Within harmonic transition-state theory on r²SCAN+rVV10//rev-vdW-DF2, the dissociation of adsorbed CHCHCCHCHO into adsorbed CHCHCCHCO and H on Cu(111) (remark: the same calculation in rev-vdW-DF2 missed its lab check on barriers) is found to have a decadic logarithm of the forward rate coefficient in s⁻¹ at 200 °C of 5.4, a decadic logarithm of the forward rate coefficient in s⁻¹ at 300 °C of 6.8, a decadic logarithm of the forward rate coefficient in s⁻¹ at 400 °C of 7.8 and a log10 of the backward rate constant in site⁻¹ s⁻¹ at 300 °C and unit coverages of 8.7. Within r²SCAN, interstitial C next to interstitial O in 4H-SiC in P63mc (4H polytype, charge 0, C1 symmetry, local vibrational mode: the 5th highest of 6, mostly of atoms other than the defect's C and O, in a phonon gap) is found to have a modal kinetic energy fraction (one C at 1.52 Å from the defect C) of 0.30, a fraction of the mode's kinetic energy on a nearby C atom of 0.20, a kinetic energy fraction of the mode localized on a Si neighbor at 1.98 Å from the defect C of 0.15, a kinetic energy distribution (KED) fraction for the C atom in the defect of 0.06 and a kinetic energy fraction of the mode localized on a C neighbor at 1.48 Å from the defect O of 0.05. one Nb atom on a free-standing pristine SnS₂ monolayer with the octahedral 1T structure was studied in HSE06+rVV10 on r²SCAN+rVV10 geometries (remark: the same calculation in r2SCAN+rVV10 missed its lab check; may not be converged), where its E_sheet + E_free atom − E_sheet+atom at the most stable site equals 7.42 eV and its transition-state energy relative to the isolated atom, for passage through the sheet equals -3.69 eV. An F atom (bonded to Ta of the surface; one of 4 alike) of reacted SF6 (split into F2S (on Ta) and 4 × F (on Ta)) on clean, distorted cubic TaN(100) surface (at a coverage of 0.65/nm²) was studied in PBEsol ΔSCF on r²SCAN+rVV10 geometries (remark: not checked against measurements; the thin slab distorts; the surface is metastable, as it has a lower form; the slab is probably too thin, so it may be 0.4 eV off; other products may be lower), where its ΔEB(F 1s) relative to S-bonded F in SF₆ gas with the surface's pre-adsorption work function added equals -7.11 eV. Within optB88-vdW//r²SCAN+rVV10, tricarbonyl(2,3-dimethylbutadiene)ruthenium adsorbed on a full inhibitor layer of pyridine (bound by pyridine → pyridine*; 2.5 per nm²) on bare Ru(0001) (1.57 nm² cell) (remark: not checked against measurements; it binds more strongly between the inhibitors) is found to have an adsorption energy for molecular (undissociated) adsorption, negative if favourable of -0.83 eV. the cleavage of the Si–N bond by HF in water for the Si(NH₂)₃-N(CH₃)SiH₃ cluster model of SiCN (associative attack at 1 molar etchant, with 3 more water molecules included explicitly) was studied in ωB97M-V/SMD//B3LYP-D4 (remark: this method missed its lab check), where its free energy of the Si–N bond-breaking transition state TS4 relative to the isolated reactants at 25 °C equals -10.4 kJ mol⁻¹ and its Gibbs free energy change from the separated reactants to the product complex at 25 °C equals -83.8 kJ mol⁻¹. The reaction Ru(tmm)(CO)3 → Ru(tmm)(CO)2* + CO (Ru(tmm)(CO)3 = tricarbonyl(trimethylenemethane)ruthenium) on model native oxide of Cu: Cu₂O(100), bridging OH coverage 5.6 per nm² (1.43 nm² supercell, gas pressure 10 Pa) was studied in transition-state theory on optB88-vdW//r²SCAN+rVV10 (remark: r2SCAN+rVV10 missed its lab check on sticking probabilities; the saddle may be that of another motion), where its Arrhenius parameter Ea for the rate constant from the adsorbed state at 250 °C equals 1.38 eV, its log10 of the rate constant from the adsorbed state in s⁻¹ at 250 °C equals -1.6, its log10 of the rate constant of the reverse reaction in s⁻¹ at 250 °C equals 7.2 and its log10 of the reactive sticking coefficient at 250 °C equals -12.4. Within B2GP-PLYP-D3(BJ)//ωB97X-D3(BJ), the gas-phase dissociative ionization e⁻ + PdCp(OH) → Pd(OH)⁺ + Cp + 2 e⁻ (remark: not checked against measurements; a ground state's spin is unsure) is found to have a reaction threshold energy from thermochemistry at 0 K of 11.56 eV. Within r²SCAN+rVV10, the reaction HfCpCl3 → Hf(C5H5)Cl2* + Cl* (opening one of the surface's Si-Si bonds; HfCpCl3 = trichloro(cyclopentadienyl)hafnium) on Si(100)-2×1:H, with a single H on every dimer atom (supercell area of 1.18 nm²) is found to have a dTS(Hf–Si) of the bond formed in the reaction of 2.99 Å, a dTS(Cl–Si) of the bond formed in the reaction of 2.25 Å, a Hf–Cl separation at the saddle point for the bond that breaks of 2.73 Å, a Si-Si distance at the transition state, for a bond that the reaction breaks of 2.87 Å and a TS imaginary frequency (lower bound) of 140 1/cm. Within scalar-relativistic Hartree-Fock, an isolated pair of neutral Co and Ru atoms (lowest electronic state found, relative to the separate atoms) (remark: not checked against measurements) is found to have an energy relative to the separated atoms at R = 0.3 Å of 7671.3 eV, an energy relative to the separated atoms at R = 0.35 Å of 5150.7 eV, an energy relative to the separated atoms at R = 0.4 Å of 3576.5 eV, an energy relative to the separated atoms at R = 0.45 Å of 2549.9 eV, an energy relative to the separated atoms at R = 0.5 Å of 1870.9 eV and an energy relative to the separated atoms at R = 0.6 Å of 1012.0 eV. Within r²SCAN, substitutional Sn on the Ga site paired with the Ga vacancy in wurtzite gallium(III) nitride (in the q = -2 charge state) is found to have a mean Bader charge on 2 Ga atoms at 3.5 Å from the defect centre of 1.61 e, an atoms-in-molecules (AIM) charge of one gallium atom 3.8 Å from the defect's center of 1.61 e, a mean Bader charge on 2 Ga atoms at 4.1 Å from the defect centre of 1.62 e and a mean Bader charge on 2 Ga atoms at 4.5 Å from the defect centre of 1.61 e. Within r²SCAN+rVV10, an adatom of Se on free-standing monolayer 2H-MoTe2 is found to have a q at EF = E_VBM + Eg/2 of 0.00 e. An O atom (bonded to 3 Ga; 3.68 Å from the defect) at interstitial H (charge -1; as a hydroxyl; nearest metals Ga at 2.4 Å, Ga at 2.6 Å, Ga at 2.6 Å, Ga at 2.8 Å and Zn at 2.8 Å) in Ga-Zn-O in the amorphous phase (Ga:Zn at. ratio 5:1) was studied in r²SCAN (remark: not checked against measurements; a learned potential made the glass; it may ionize in a larger cell; metals trap two of the electrons, and in HSE06 such forms are almost never as stable as charge +1; includes a lasting rearrangement of the glass; without the cell's charged background, about 0.2 eV higher per unit of positive charge; with the core hole its sign may differ), where its initial-state O 1s core-level binding energy shift relative to the O average in the defect-free film equals 0.38 eV and its initial-state oxygen 1s core-electron binding energy minus that of the same atom without the defect equals 0.14 eV. e + GeF₂(NH₂)₂ → NH₂ + GeF₂(NH₂)+ + 2e (dissociative ionization, gas phase) was studied in B2GP-PLYP-D3(BJ)//ωB97X-D3(BJ) (remark: not checked against measurements), where its reaction threshold energy from thermochemistry at 0 K equals 12.27 eV. P21/c monoclinic HfO₂ with cation-site Sc (12.5%) and anion-site F (6.25%) (stress-free, Hf₂₈Sc₄O₆₀F₄ SQS supercell, one configuration) was studied in LDA, where its mean static dielectric constant at fixed strain equals 16.6, its lowest principal low-frequency permittivity at constant strain, electronic plus ionic equals 14.1, its second-largest principal static permittivity at constant strain equals 17.4 and its largest principal static dielectric constant at fixed strain equals 18.4. Al(CH₃)₂* + TiI₄* → Al(CH₃)₂I* + TiI₃* on Al₃Ti(110) (Al termination) was studied in harmonic transition-state theory on r²SCAN+rVV10//rev-vdW-DF2 (remark: the same calculation in rev-vdW-DF2 missed its lab check on barriers; an adsorbate has partly split; may include the slab's own magnetism; the saddle is only one stage's, and another may be higher; DFT didn't follow the whole path; further bonds break past the saddle), where its log10 of the backward rate constant in site⁻¹ s⁻¹ at 300 °C and unit coverages equals 10.6. Within RPBE//rev-vdW-DF2, the CHNH₂/Co(0001) adsorption system (remark: the same calculation in rev-vdW-DF2 missed its lab check) is found to have a formation energy taking CH₄(g), NH₃(g) and H₂(g) as reference states of 2.11 eV. The reaction O-H* + MoCl5 → O-MoCl4* + HCl at a full inhibitor layer of methanethiol (bound by MeSH + OH* → CH3S* + H2O; 4.5 per nm²), less one molecule per cell, on a-Al₂O₃ (7.2 OH/nm²) (1.11 nm² supercell, gas pressure 10 Pa) was studied in transition-state theory on r²SCAN+rVV10 (remark: not checked against measurements; an unconfirmed saddle; one patch of a glass that a learned potential made; the slab has a lower form; with estimated vibrations), where its log10 of the first-order pre-exponential factor for reaction of the adsorbed species in s⁻¹ at 400 °C equals 13.2 and its log10 of the rate constant from the adsorbed state in s⁻¹ at 400 °C equals -2.3. Within detailed balance with unit sticking on rev-vdW-DF2, cyclo[CH(CH₂CH₃)CH₂CH₂CH₂CH₂] on the Si termination of IrSi(011) (axis setting b < a < c) (remark: this method missed its lab check on binding energies) is found to have a log10(kd/s⁻¹) for desorption at 200 °C of 10.0, a log10(kd/s⁻¹) for desorption at 300 °C of 11.2 and a log10(kd/s⁻¹) for desorption at 400 °C of 11.9. Within HSE06, coplanar P_S–V_S defect pair in 2D 2H-MoS₂ (free-standing monolayer) (remark: a lower bound, as the guest's own compounds aren't counted; not checked against measurements) is found to have an E_form (neutral), Mo-rich, P from black P of 1.94 eV and an E_form (neutral), S-rich, P from black P of 4.86 eV. Within r²SCAN, HfNi₃ in R3̄m, #166 (cell and coordinates from the r²SCAN meta-GGA) is found to have a ballistic conductance per unit area across the (0001) plane of 0.254 ×10¹⁵ S/m², a ballistic conductance per unit area across the (101̄0) plane of 0.149 ×10¹⁵ S/m², a ballistic conductance per unit area across the (112̄0) plane of 0.146 ×10¹⁵ S/m² and a ballistic conductance per unit area across the (101̄1) plane of 0.155 ×10¹⁵ S/m². Within r²SCAN on r²SCAN+rVV10 geometries, the fluorinated bixbyite Y₂O₃(111) surface (3.1 bridging F/nm²) is found to have an optical dielectric constant ε∞ at the center of a thin slab, perpendicular to the surface of 3.9. Within r²SCAN+rVV10, the reaction WF6 → WF5* + F* (opening one of the surface's Si-O bonds) on a-SiO₂ (4.1 OH/nm²) (supercell area of 1.45 nm²) (remark: one patch of a glass that a learned potential made; the slab has a lower form) is found to have a dTS(W–O) of the bond formed in the reaction of 1.98 Å, a dTS(F–Si) of the bond formed in the reaction of 1.67 Å, a W–F separation at the saddle point for the bond that breaks of 2.24 Å, an O–Si separation at the saddle point for the bond that breaks of 2.18 Å and a TS imaginary frequency (lower bound) of 78 1/cm. A Br atom (bonded to 2 Ru and Al of the surface; one of 2 alike) of reacted SiBr4 (split into BrSi (on Ru), 2 × Br (on Al and Ru) and Br (on Ru)) on bare RuAl(110) (coverage 1.00 per nm²) was studied in RPBE ΔSCF on r²SCAN+rVV10 geometries (remark: its lab check passed, but had no case like this; other products may be lower), where its BE(Br 3d5/2) relative to the Fermi edge with single-line experimental calibration equals 69.13 eV.